GGA-PBEsol predicts that orthorhombic copper germanium selenide has a computed band gap of 0.0 eV. In experiments on it, the band gap is 0.8 eV.

HSE gives tetragonal Sc-Ru-Co compound Sc₃Ru₂Co (space group P4/mmm, no. 123) a computed band gap of 0.0 eV.

mTASK gives Pb2Sn4S4TeSe (space group Cm) (1 + 1 superlattice) a computed band gap of 1.8 eV.

HISS gives tetragonal NiSiGe (space group P4/nmm, no. 129) (superlattice period 1 + 1) a computed band gap of 0.0 eV.

TM gives monoclinic Ni-Cu compound Ni₃Cu (space group C2/m, no. 12) a computed band gap of 0.0 eV.

r²SCAN gives tetragonal Hf-Ti-Ir compound HfTiIr₂ (space group P4/mmm, no. 123) (superlattice period 1 + 1) a computed band gap of 0.0 eV.

HSE06+D3(BJ) gives SnPbO2 (space group P4mm) (1 + 1 superlattice) a computed band gap of 1.1 eV.

HSE gives CaBi2O4 (space group C2/m) a computed band gap of 2.8 eV.